Computed values

P on In's site next to Si on In's site in zinc-blende InP (space group F-43m) (charge +2, spin 1/2, about Cs symmetry, nucleus: In with 4 P at 2.55 to 2.62 Å, 6.15 Å from the atom with the most spin) was studied in PBEsol on HSE06 geometries (remark: the isotropic part lacks core polarization), where its isotropic hyperfine coupling constant a_iso for ¹¹⁵In equals 130 MHz and its axial component of the ¹¹⁵In hyperfine tensor, (A∥ − a_iso)/2 equals 8.79 MHz.

Within PBE0-D3(BJ) on r²SCAN+rVV10 geometries, the reaction Si-O + NH3 → Si-NH2 + H-O of one molecule with one Si-O bond in low-density SiO₂ glass (for cleavage of one 1.63 Å bond selected for a low transition-state energy, where the attacked Si has 4 O neighbors and the departing O has 2 Si neighbors, with an Si–O–Si angle of 125°) (remark: barely checked against measurements; the glass is a bond-switching model; probably about 0.2 eV too low, to judge by coupled cluster on molecules) is found to have a relative TS energy ΔETS (w.r.t. the gas-phase reactant and guest-free glass) of 0.66 eV and an energy barrier relative to the most stable pre-reaction complex at the bond of 1.51 eV.

An ordered monolayer of the sulfonic acid C6H6O3S (R-SO3H → RSO3* + H*, R = phenyl, H* on a surface anion) on bare rutile GeO2(110) (2.8 molecules per nm², 1 per cell) was studied in rev-vdW-DF2 (remark: this kind of calculation missed its lab check; sensitive to the slab's thickness), where its z_max(molecules) − z_max(uncoated surface), excluding H atoms equals 4.6 Å.

a single Ir atom adsorbed on monolayer 1T-ZrS₂ was studied in rev-vdW-DF2 (remark: the same calculation in r2SCAN+rVV10 missed its lab check on barriers), where its adatom migration barrier for hopping in the most favorable direction equals 0.574 eV.

Within ωB97M-V/SMD//B3LYP-D4, the aqueous cleavage of the Ti-N bond of Ti(OOH)(OH)2-NHTi(OH)3 (a cluster model of titanium nitride in peroxide) by HF (extra explicit waters: 3, etchant: 1 M, path: new group binds to the metal first) (remark: this method missed its lab check; the metal has fewer neighbors than in many solids, so may react far more easily than its film; the metal may hold too few waters; ωB97M-V's barriers on metals are below measured ones; forms with a further bridge, which can be much lower, were left out) is found to have a contribution of the gas-phase electronic energy to Δ‡G at T = 25 °C of -9.1 kJ mol⁻¹, a contribution of implicit solvation to the free energy of activation at 25 °C of 49.3 kJ mol⁻¹, a vibrational zero-point term in the activation Gibbs energy at T = 25 °C of -17.5 kJ mol⁻¹, a finite-temperature enthalpy correction to the Gibbs free energy barrier (without ZPVE) at 25 °C of -1.1 kJ mol⁻¹ and an entropic contribution (−TΔS‡) to the Gibbs free energy of activation at 25 °C of 2.3 kJ mol⁻¹.

N2H4 adsorbed on Ru(10-15) precovered with 1.2 dmpd per nm² (1.69 nm² cell, dmpd: 2,4-dimethylpentadienyl) was studied in rev-vdW-DF2, where its q_Bader(ads) equals 0.15 e, its work function shift upon adsorption equals -0.47 eV and its maximum harmonic vibrational wavenumber of the adsorbate equals 3409 cm⁻¹.

Within harmonic transition-state theory on optB88-vdW//rev-vdW-DF2, the reaction SiI3N(CH3)2* → SiI2N(CH3)2* + I* on Si-terminated HfSi(210) (axes b < c < a) (remark: the same calculation in rev-vdW-DF2 missed its lab check on barriers; an adsorbate has partly split; it probably has a faster way to split; further bonds break past the saddle) is found to have a log10 of the forward rate constant in s⁻¹ at 200 °C of 11.5, a log10 of the forward rate constant in s⁻¹ at 300 °C of 11.7 and a log10 of the forward rate constant in s⁻¹ at 400 °C of 11.9.

Within RPBE//rev-vdW-DF2, SiHCl₃* → SiHCl₂* + Cl* on O-precovered, Si-terminated tetragonal MoSi₂(112) (12.1 O/nm²) (simulation cell of 1.24 nm² in the surface plane) (remark: the surface itself rearranges; the layer has a lower arrangement that the search missed; may include a further rebuilding of the surface; the barrier may be too low, as DFT didn't follow the whole path) is found to have a reverse activation energy relative to the separately adsorbed products of 1.22 eV.

Within optB88-vdW on rev-vdW-DF2 geometries, an ordered monolayer of the phosphonic acid C12H27O3P (R-PO(OH)2 → RPO3H* + ½ H2, R = dodecyl) on clean titanium (0001) surface (molecules packed at 4.49 per nm², 1 to a cell) (remark: not checked against measurements; r2SCAN+rVV10's magnetism here may be an artefact; noisy by about 0.05 eV) is found to have a bare-surface work function Φ0 of 4.58 eV.

Within DFT (r2SCAN), a free-standing 4.03 nm thick (110) film of OsAl (space group Pm3̄m, No. 221) (19-layer slab) is found to have a Fermi-level DOS per atom of 0.656 states/(eV atom).

Within optB86b-vdW on r²SCAN geometries, Ta-site Ge in Ta₄N₅ (space group I4/m, No. 87) (chemical potentials bounded by the elemental phases or spontaneous vacancy formation, competing compounds not considered) (remark: not checked against measurements) is found to have a solution energy of Ge under Ta-rich conditions, relative to bulk Ge of 4.61 eV and a solution energy of Ge under N-rich conditions, relative to bulk Ge of 2.06 eV.

Ga–O bond cleavage in GaCl₂(H₂O)-OGa(OH)₂(H₂O) (a cluster model of Ga₂O₃) by F⁻ in aqueous solution (extra explicit waters: 3, etchant: 1 M, path: new group binds to the metal first) was studied in r²SCAN-D4/SMD//B3LYP-D4 (remark: this method missed its lab check; includes the metal's uptake of water; the metal may hold too few waters; forms with a further bridge, which can be much lower, were left out), where its G(reactant complex) − G(separated reactants) at 25 °C equals -15.9 kJ mol⁻¹, its G(TS1) − G(separated reactants) for Ga–F formation at 25 °C equals 2.6 kJ mol⁻¹, its ΔG(INT) relative to isolated reactants (bond unbroken, new metal-bound group other than H₂O, T = 25 °C) equals -27.5 kJ mol⁻¹, its Gibbs energy of the Ga–O cleavage transition state (TS2) at 25 °C measured from the reactants at infinite separation equals -3.0 kJ mol⁻¹ and its ΔG of the product complex vs. separated reactants (25 °C) equals -19.1 kJ mol⁻¹.

An O atom (bonded to 3 Ga; 3.69 Å from the defect) at an O vacancy with two H 4.0 and 5.8 Å away (charge +2; as one H on metal and a hydroxyl; the missing O was bonded to 3 Ga; the metals nearest to the vacant site are Ga at 2.1 Å, Ga at 2.2 Å, Ga at 2.6 Å, Ga at 2.8 Å and Ga at 3.0 Å) in amorphous ternary oxide containing indium and gallium in a mole ratio of 1 to 5 was studied in DFT (r2SCAN) (remark: such values missed their lab check; a learned potential made the glass; includes a lasting rearrangement of the glass), where its ¹⁷O NMR quadrupolar coupling parameter C_Q equals 6.08 MHz and its EFG asymmetry parameter η equals 0.48.

Within r²SCAN on r²SCAN+rVV10 geometries, an O atom (bonded to C and Ti, and to Ti of the surface; one of 2 alike) of intact adsorbed Ti(OiPr)4 on clean C54 TiSi₂(001) surface (adsorption density 0.64 nm⁻²) (remark: the thin slab distorts; the surface is metastable, as it has a lower form) is found to have a ground-state QTAIM charge of O of -1.21 e, an atoms-in-molecules (AIM) charge on O with the core vacancy present and its charge counted of -0.75 e and an adsorbate Bader electron gain in the core-hole state (overstates charge transfer) of 0.58.

Within PBEsol ΔSCF on r²SCAN+rVV10 geometries, a surface Zr atom (bonded to 8 O; 1.9 Å below the adsorbate-free surface's top heavy atom) beside intact adsorbed Si(OEt)4 on hydroxylated m-ZrO₂(1̄11) at a bridging OH coverage of 4.5 nm⁻² (adsorption density 0.75 nm⁻²) (remark: its lab check passed, but had no case like this; its calibration, in a metal, may not carry over; a bond of the surface opens; less sure for a transition metal in a compound) is found to have a Zr 3d5/2 core ionization energy (relative to the vacuum level of the surface with no adsorbate, calibrated using one experimental peak) of 185.97 eV.

Within PBEsol ΔSCF on r²SCAN+rVV10 geometries, a surface Hf atom (bonded to 3 O and 3 F, and to P of the adsorbate; 2.7 Å below the adsorbate-free surface's top heavy atom) beside intact adsorbed PH3 on non-crystalline HfO₂ carrying 6.7 fluorine atoms per nm² of surface (adsorption density 0.84 nm⁻²) (remark: its lab check passed, but had no case like this; one small patch, and a learned potential made the glass; the surface is metastable, as it has a lower form; its calibration, in a metal, may not carry over; a bond of the surface opens; less sure for a transition metal in a compound) is found to have a Hf 4f7/2 core ionization energy (relative to the vacuum level of the surface with no adsorbate, calibrated using one experimental peak) of 22.11 eV.

An O atom (bonded to 4 In; 3.15 Å from the defect) at interstitial H (charge +1; as a hydroxyl; nearest metals Ga at 2.6 Å, In at 2.7 Å, In at 2.8 Å, In at 2.8 Å and Ga at 3.1 Å) in amorphous ternary oxide containing indium and gallium in a mole ratio of 2 to 1 was studied in DFT (r2SCAN) (remark: not checked against measurements; a learned potential made the glass; without the cell's charged background, about 0.2 eV higher per unit of positive charge; with the core hole its sign may differ), where its O 1s binding energy shift without final-state effects, relative to the O average in the defect-free film equals 0.38 eV and its O 1s binding energy shift without final-state effects, relative to the same atom in the absence of the defect equals 0.05 eV.

Within RPBE + a Boltzmann size-effect model, TiRuP (space group P6̄2m, No. 189) ((101̄0) single crystal, transport along [0001], fully diffuse surface scattering (p = 0)) (remark: not checked against measurements; its bulk resistivity comes from a calculation that missed its lab check; the phonons aren't converged; the lattice has imaginary phonons at 295 K in one or more functionals; the mean free path is too short for Boltzmann transport to be reliable) is found to have a square-wire resistivity at 295 K and 5 nm linewidth of 206 μΩ-cm, a square-wire resistivity at 295 K and 10 nm linewidth of 202 μΩ-cm and a square-wire resistivity at 295 K and 20 nm linewidth of 200 μΩ-cm.

Within r²SCAN+rVV10, the reaction Nb-O + HF → Nb-F + H-O of one molecule with one Nb-O bond in amorphous phase of Nb₂O₅ (for cleavage of one 1.79 Å bond selected for a low transition-state energy, where the attacked Nb has 6 O neighbors and the departing O has 2 Nb neighbors, with an Nb–O–Nb angle of 144°) (remark: this method missed its lab check on reaction energies; a learned potential made the glass; other bonds change too; the search is unsure in glasses with a metal; the molecule falls apart with no barrier; the attacked bond doesn't fully break) is found to have a Gibbs free energy of reaction at 25 °C with each gas at 1 bar of -0.50 eV, a Gibbs free energy of reaction at 400 °C with each gas at 1 bar of 0.04 eV and a Gibbs free energy of reaction at 900 °C with each gas at 1 bar of 0.74 eV.

Within DD-RSH-CAM, Be-site K in bromellite (BeO) (remark: a lower state may be missing; this method missed its lab check on levels) is found to have a zero-phonon line for electron capture in charge state 0 of 8.51 eV, a Franck–Condon relaxation energy on electron trapping by the 0 charge state of 1.60 eV, a mean phonon energy ħω for electron capture at q = 0 of 102 meV, a HR factor S, lower limit (e⁻ capture, charge state 0) of 15.8, a classical barrier for nonradiative electron capture in the 0 charge state of 7.44 eV and an emission maximum assuming radiative electron capture by a center of charge 0 of 6.91 eV.

an O vacancy with added NH near the interface of amorphous HfO₂ on amorphous SiO₂ (1.2 Å into the a-HfO₂ from interface 1) was studied in hybrid DFT (HSE06) (remark: one site in one model; shallow levels aren't counted; the passivant doesn't stay bonded at the defect; includes a wider rearrangement of the stack; a more oxidized form may be more stable; its depth differs with its charge), where its equilibrium trap charge state with EF at Ev of a-HfO₂ equals 6 e and its stable charge state at the CBM of amorphous HfO₂ equals 0.00 e.

Within HSE06-D3(BJ)//r²SCAN+rVV10 with a ωB97M-V cluster correction, the etch step (*Ge)(*Si)GeF2 + HF(g) → (*Si)GeF3 + *GeH (HF breaking the Ge-Ge back bond; once the site has reacted with 1 F2) on F-terminated Si₀.₅Ge₀.₅(100)-(2×1) with one F per dimer atom (reacting Ge with initial Ge–F 1.72, 1.78 Å, Ge–Si 2.40 Å and Ge–Ge 2.43 Å, 2.43 Å bond cleaved, 1.22 nm² supercell) (remark: not checked against measurements; one random arrangement of the alloy) is found to have an adsorption energy ΔE_ads of the unreacted species (more negative = more strongly bound) of -0.48 eV and a reaction energy from separated reactants to product of 0.06 eV.

OH⁻/N(CH₃)₄⁺ attack on the Si–N bond of Si(OSiH₃)₂(NH₂)–NHSiH₃ (SiON cluster model) in water (reactants plus 3 explicit H2O, preformed etchant complex conc. 1 M, associative mechanism) was studied in ωB97M-V/SMD//B3LYP-D4 (remark: this method missed its lab check), where its G(reactant complex) − G(separated reactants) at 25 °C equals 31.1 kJ mol⁻¹, its G(TS1) − G(separated reactants) for Si–O formation at 25 °C equals 43.7 kJ mol⁻¹, its Gibbs free energy of the intermediate (adduct) relative to the separated reactants at 25 °C equals -1.9 kJ mol⁻¹, its relative Gibbs energy of TS2 at 25 °C (Si-N cleavage and 2 H transfers, separated reactants set to zero) equals 32.9 kJ mol⁻¹ and its ΔG of the product complex vs. separated reactants (25 °C) equals -41.1 kJ mol⁻¹.

An O atom (bonded to 3 In and 1 Zn; 3.01 Å from the defect) at an O vacancy (charge +2; the missing O was bonded to 2 In and 2 Zn; nearest metals Zn at 2.2 Å, In at 2.3 Å, In at 2.5 Å, Zn at 2.5 Å and In at 3.4 Å) in amorphous In-Ga-Zn-O (In:Ga:Zn = 10:1:1) was studied in HSE06 on r²SCAN geometries (remark: such values missed their lab check; a learned potential made the glass), where its ¹⁷O NMR quadrupolar coupling parameter C_Q equals 2.91 MHz.